DFT results

| formula | symmetry | system | method | remark | result |
|---|---|---|---|---|---|
| an extra Na atom in amorphous Ti42Si8N50 | - | relaxed from the largest voids, mean over sites | RPBE on r2SCAN geometries | the same calculation in r2SCAN missed its lab check; a learned potential made the glass; other atoms move most in some hops; single hops understate the barrier to diffusion | minimum migration energy for one hop 1.63 eV; solution energy at the transition state of the lowest-barrier hop (bulk Na reference) 1.64 eV |
| C54-titanium disilicide | - | Ge-vacancy pair (Ge<sub>Ti</sub>–V<sub>Ti</sub>), at the global minimum of its migration energy profile | GGA-PBEsol | a rival form or path lies close; not checked against measurements | relaxation volume 0.0 Å^3 |
| ScAl | Pm-3m | Al vacancy | GGA-PBEsol | the same calculation in r2SCAN missed its lab check on diffusion in compounds | migration barrier E<sub>m</sub> 1.99 eV; E<sub>a</sub> of diffusion including the defect formation energy, stoichiometric compound at 300 °C 3.08 eV |
| amorphous In-Ga-Zn oxide (In:Ga:Zn = 2:2:1) | - | O atom (bonded to 1 In and 2 Ga; 3.66 Å from the defect) at interstitial H (charge -1; as a hydroxyl; nearest metals Ga at 2.4 Å, Zn at 2.4 Å, Ga at 2.6 Å, In at 2.8 Å and Zn at 2.9 Å) | HSE06 on r2SCAN geometries | such values missed their lab check; a learned potential made the glass; it may ionize in a larger cell; metals trap two of the electrons, and in HSE06 such forms are almost never as stable as charge +1 | nuclear quadrupole coupling constant C_Q of ¹⁷O 4.54 MHz |
| a shorted capacitor of wurtzite ZnO (0001) between O-ended RuO2(101) electrodes | - | 8 cation planes thick, rutile RuO2 strained to fit the film, abrupt single-domain model, at the interface that the polarization points away from | r2SCAN+rVV10 | not checked against measurements | film–electrode spacing, measured from the outermost cations to the first electrode plane 2.11 Å; intralayer buckling of the electrode's 1st layer 0.29 Å; Bader charge summed over the near half of the electrode, per interface area 1.18 e/nm²; average net Bader charge of the outermost O in the film -1.13 e; maximum O–cation rumpling at the film's termination (positive for O outward) 1.08 Å |
| Zr5Al3C | P63/mcm | r2SCAN structure | HSE06 + Boltzmann transport with a constant mean free path | the same calculation in r2SCAN missed its lab check; so anisotropic that a polycrystal's value can lie far from the mean | 295 K ordinary Hall coeff. (low field, B along a, − for electrons, + for holes) -6.33 ×10⁻¹⁰ m³/C; ordinary part of the weak-field Hall coefficient at 295 K for H//c (R<sub>H</sub> < 0 if electron-like) 15.2 ×10⁻¹⁰ m³/C; ordinary R<sub>H</sub> at 295 K (low-field limit, directional average, negative if electron-like) 0.860 ×10⁻¹⁰ m³/C |
| the gas-phase reaction IrCp(C2H4)2 → Ir(C2H4)2 + Cp | - | - | CCSD(T)//PBE0-D3(BJ) | not checked against measurements | enthalpy of bond dissociation at 298 K 371.5 kJ mol⁻¹ |
| pseudomorphic W on bare TiN(111), ending in Ti | - | - | RPBE | the same calculation in r2SCAN+rVV10 missed its lab check on wetting; the slab's magnetism may be an artefact | wetting energy per atom for monolayer 1 (relative to unstrained bulk metal, negative if wetting is favorable) 0.71 eV; formation energy per atom of monolayer 2 relative to the unstrained bulk metal 0.12 eV; formation energy per atom of monolayer 3 relative to the unstrained bulk metal 0.40 eV; Δγ for the first monolayer, bulk-metal reference 1.48 J/m²; adsorption energy per atom of the first monolayer, free-atom reference (positive = exothermic) 6.94 eV |
| Ru_3 on 2D hexagonal BN (monolayer) | - | lowest total energy among the structures sampled, no cluster-surface reaction | GGA-PBEsol | the same calculation in r2SCAN+rVV10 missed its lab check | E<sub>b</sub> = [n E<sub>adatom</sub>/slab − E<sub>cluster</sub>/slab − (n − 1) E<sub>slab</sub>]/n 1.85 eV; energy cost of splitting off one atom as an isolated adatom 3.09 eV; E/atom above the bulk metal 4.30 eV; binding energy per atom relative to free atoms (positive = bound) 3.46 eV |
| NbBr* + H* → Nb* + HBr* step on the Si-terminated (10-12) facet of NbSi<sub>2</sub> | - | - | RPBE//rev-vdW-DF2 | only an estimate, as no saddle converged; the top lies below the separated reactants or products | energy barrier measured from the isolated adsorbed reactants 2.38 eV |
| NH<sub>3</sub> on a-HfO<sub>2</sub> with 6.7 F per nm² | - | associative (non-dissociative) adsorption at 0.84 nm⁻² | r2SCAN+rVV10 | not checked against measurements; one small patch, and a learned potential made the glass; the surface is metastable, as it has a lower form; a bond of the surface opens | binding energy to the surface (negative if bound) -1.63 eV |
| splitting of chemisorbed CHOH into adsorbed HCO and a hydrogen adatom on Al-terminated Al<sub>3</sub>Ta(110) | - | - | rev-vdW-DF2 | this method missed its lab check | forward activation barrier from the adsorbed reactant 0.91 eV |
| deprotonation of [Zn(H<sub>2</sub>O)<sub>6</sub>]²⁺ in water to give [Zn(OH)(H<sub>2</sub>O)<sub>5</sub>]⁺ and H⁺ | - | - | PBE0-D3(BJ)/SMD//B3LYP-D4 with no outer waters and a literature proton hydration energy | the same calculation in ωB97M-V/SMD missed its lab check; the method's mean absolute error on like measurements is 4.1 log units | acidity constant pK_a at 25 °C 10.6 |
| non-crystalline Ga-Zn oxide of metal composition Ga:Zn = 1:5 | - | Zn atom (bonded to 4 O at 1.91 to 2.03 Å), quenched structure 1, no defects | r2SCAN with semicore states | such values missed their lab check; a learned potential made the glass | zinc-67 quadrupolar coupling C_Q 14.6 MHz |
| gas-phase protolysis Rh(CH2CHCH2)3 + HN(CH3)2 → Rh(CH2CHCH2)2(N(CH3)2) + CH3CHCH2 | - | - | ωB97X-D3(BJ) | - | molar activation entropy from infinitely separated reactants along the singlet reaction path at 1 bar and 298 K -191.2 J/(mol K); zero-point energy of the singlet transition state relative to the separated reactants -7.4 kJ mol⁻¹ |
| the gas-phase reaction WO(NMe2)4 → W(O)H(NMe2)3 + MeN=CH2 | - | - | ωB97M-V//PBE0-D3(BJ) | not checked against measurements | one-step activation enthalpy at 298 K 153.5 kJ mol⁻¹; activation Gibbs energy ΔG‡ at 298 K and 1 bar for a single step 160 kJ mol⁻¹; activation Gibbs energy ΔG‡ at 500 K and 1 bar for a single step 164 kJ mol⁻¹; activation Gibbs energy ΔG‡ at 700 K and 1 bar for a single step 167 kJ mol⁻¹ |
| gaseous Hf(MeCp)(NMe2)⁻ | - | doublet, anion of: (dimethylamido)(methylcyclopentadienyl)hafnium | B2GP-PLYP-D3(BJ)//ωB97X-D3(BJ) | spin-contaminated | E<sub>el</sub>(quartet) − E<sub>el</sub>(doublet) 0.55 eV |
| low-density amorphous InGaZnO<sub>4</sub> (4.75 g/cm³) | - | O atom (bonded to 2 In and 1 Zn; 3.81 Å from the defect) at an O vacancy (charge 0; the missing O was bonded to 2 In, 1 Ga and 1 Zn; nearest metals Ga at 2.0 Å, Zn at 2.5 Å, In at 2.6 Å, In at 2.9 Å and Zn at 3.3 Å) | r²SCAN | such values missed their lab check; a learned potential made the glass | nuclear quadrupole coupling constant C_Q of ¹⁷O 4.89 MHz; η<sub>Q</sub> 0.83 |
| clean ruthenium (0001) surface | - | MoCl5 adsorbed on a full inhibitor layer of ethanol (bound by EtOH → C2H5O* + ½ H2; 5.7 per nm²), less one molecule per cell,, A = 1.57 nm² per cell | r2SCAN+rVV10 | the inhibitors move aside, over an unknown barrier | shortest Cl–Ru distance between the molecule and the surface (Cl in the molecule, Ru in the surface) 2.38 Å; shortest Mo–Ru distance between the molecule and the surface (Mo in the molecule, Ru in the surface) 2.41 Å; vertical distance of the precursor's Mo above the undisturbed layer's highest heavy atom -1.8 Å; net QTAIM (Bader) charge of the adsorbed species -1.22 e |
| vanadium phosphide V<sub>4</sub>P<sub>3</sub> | Cmcm | - | rev-vdW-DF2 | not checked against measurements | ΔG<sub>f</sub> at T = 200 °C (harmonic, reference states: solid V, black P) -0.830 eV per atom; ΔG<sub>f</sub> at T = 300 °C (harmonic, reference states: solid V, black P) -0.822 eV per atom; ΔG<sub>f</sub> at T = 400 °C (harmonic, reference states: solid V, black P) -0.814 eV per atom |
| amorphous mixed oxide of indium, gallium and zinc in the atomic proportions 4:1:1 | - | In atom (bonded to 5 O; 3.59 Å from the defect) at an O vacancy (charge +2; the missing O was bonded to 3 In and 1 Ga; nearest metals Ga at 1.6 Å, In at 2.1 Å, In at 2.5 Å, In at 2.8 Å and In at 3.3 Å) | LAK on r2SCAN geometries | such values missed their lab check, which had only other elements; a learned potential made the glass | ¹¹⁵In quadrupolar coupling constant C_Q 205 MHz |
| P21/c ZrO<sub>2</sub> with 6.25% of the cations replaced by Ge | - | epitaxially strained to the (111) plane of the polar phase at -1% biaxial strain, in its own lowest-energy orientation, single Zr<sub>30</sub>Ge<sub>2</sub>O<sub>64</sub> SQS | r2SCAN+rVV10 | not checked against measurements; the monoclinic phase is strongly distorted | average clamped static dielectric constant 24.1; static out-of-plane κ at fixed strain, long axis ≈55° and twofold axis ≈55° from the film normal, normal within its acute angle 21.6; orientationally averaged ε<sub>∞</sub> 4.84; minimum principal value of the static relative permittivity tensor at fixed strain 16.9; intermediate principal component of the static permittivity tensor (clamped) 23.4; ε<sub>max</sub>^S (static, largest principal value) 32.1 |
| quartz (silica) | P3<sub>2</sub>21 | Si-site Be (Be<sub>Si</sub>), charge -2, atom: O with 1 Si at 1.55 Å and 1 Be at 1.64 Å, 1.6 Å from the defect | r2SCAN ΔSCF | such values missed their lab check | O 1s XPS chemical shift relative to the defect-free host -4.37 eV; O 1s initial-state CLS vs. defect-free bulk -4.11 eV; final-state contribution to the O 1s core-level shift relative to the perfect crystal -0.26 eV |
| amorphous Si<sub>3</sub>N<sub>4</sub> with surface concentrations [F] = 4.3 nm⁻² and [NH] = 4.3 nm⁻² | - | etch step (*N)SiF3 + COF2(g) → *N(COF) + SiF4(g) (COF2 breaking the last Si-N back bond; once the site has reacted with 2 HF), at the silicon atom originally bound to fluorine at 1.57, 1.58 and 1.58 Å and to nitrogen at 1.67 Å, with the 1.67 Å bond being cleaved, 1.16 nm² slab model | HSE06-D3(BJ)//r2SCAN+rVV10 | not checked against measurements; one patch of a glass that a learned potential made; one site of one small amorphous model; the surface is metastable, as it has a lower form | E<sub>ads</sub> = E(surface + reactant) − E(surface) − E(reactant) -0.41 eV; E(separated products) − E(separated reactants) at the best site found -0.87 eV |
| gaseous Co(CO)2(NO)(CNMe) | - | name: dicarbonyl(methyl isocyanide)(nitrosyl)cobalt | ωB97M-V//ωB97X-D3(BJ) | spin-contaminated | vertical IE 7.29 eV |
| gaseous CdI | - | name: cadmium monoiodide | B2GP-PLYP-D3(BJ)//ωB97X-D3(BJ) | not checked against measurements | vertical IE 8.10 eV; adiabatic ionisation potential (AIP) 8.10 eV; AEA 2.43 eV |
| elementary step cyclo[C(CH<sub>2</sub>CH<sub>3</sub>)(SiH<sub>2</sub>)CHCHCHCH]* → C5H4Et* + SiH<sub>2</sub>* on the NiSi(111) surface terminated by both nickel and silicon | - | - | harmonic transition-state theory on RPBE//rev-vdW-DF2 | a lower path, on which other bonds change too, may exist | log10 of the rate constant of the forward reaction in s⁻¹ at 200 °C 6.6; log10 of the rate constant of the forward reaction in s⁻¹ at 300 °C 8.0; log10 of the rate constant of the forward reaction in s⁻¹ at 400 °C 9.0; lg(k<sub>rev</sub>/s⁻¹) at 300 °C, site-normalised, unit coverages -0.3 |
| gas-phase electron–PtH<sub>2</sub> collision process yielding the PtH⁺ fragment ion, a neutral H atom and 2 free electrons | - | - | r2SCAN-D4//ωB97X-D3(BJ) | not checked against measurements | thermochemical threshold E<sub>th</sub>(0 K) 12.66 eV |
| MoF<sub>6</sub>* → MoF<sub>5</sub>* + F* on Mo(110) precovered with 5.3 NH/nm² | - | in-plane cell area 1.12 nm² | RPBE//rev-vdW-DF2 | the layer rearranges into a higher form than its reference, and a lower one may exist; any barrier to entering the layer is left out; DFT didn't follow the whole path; the saddle is mainly another motion than the bond's breaking | transition-state energy relative to the gas-phase reactant -1.45 eV |
| Ti-alloyed polar Pca2₁ Hf<sub>0.5</sub>Zr<sub>0.5</sub>O<sub>2</sub> with Ti on 6.25% of cation sites | - | (111)-oriented film, ε = 0% (biaxial), one Hf<sub>15</sub>Zr<sub>15</sub>Ti<sub>2</sub>O<sub>64</sub> special quasirandom structure, monodomain, x1 along the long cell axis, x3 along P referenced to fluorite | DFT-LDA | not checked against measurements | piezoelectric tensor component e<sub>33</sub> -1.72 C/m²; piezoelectric tensor component e<sub>31</sub> -1.61 C/m²; piezoelectric tensor component e<sub>32</sub> -1.72 C/m²; piezoelectric tensor component e<sub>15</sub> -0.28 C/m²; piezoelectric tensor component e<sub>24</sub> 0.79 C/m² |
| tetragonal (P42/nmc) ZrO2 with Al on 18.8% of the cation sites and compensating vacancies on 4.69% of the O sites | - | stress-free, one quasi-random Zr26Al6O61 cell | HSE06 on r2SCAN+rVV10 geometries | not checked against measurements; the tetragonal cell is distorted, and is tetragonal only on average | theoretical electronic band gap (counting any defect levels) 5.21 eV |
| the aqueous cleavage of the Si-H bond of SiH(SiH3)2-H (a cluster model of silicon) by NH3 | - | 3 further explicit waters, etchant at 1 mol/L, an alternative to the lowest path found, direct path with no adduct | ωB97M-V/C-PCM//B3LYP-D4 | this method missed its lab check | Gibbs energy of activation at 25 °C taken as the largest increase from the reactants or any preceding minimum 169.8 kJ mol⁻¹ |